Al4Ca2PdPt3 in P-4m2, No. 115, substitutional Ag on the Pt site (4-fold site), sublattice concentration 1/12; r2SCAN+SOC (remark: doubtful: it includes the strain energy of another functional's geometry); substitutional energy 2.03 eV
RhPd2 in I4/mmm, Ir substituting for Rh, 1 in 9; DFT-r2SCAN; substitutional energy 0.27 eV
Ag2In2Se3Te in C2, No. 5, substitutional Zn on the In site, sublattice concentration 1/8; DFT-r2SCAN; substitutional energy 0.66 eV
RuSi2Ta2 in C2/m, No. 12, substitutional As on the Si site, sublattice concentration 1/12; DFT-HSE06 (remark: doubtful: it includes the strain energy of another functional's geometry); substitutional energy 1.20 eV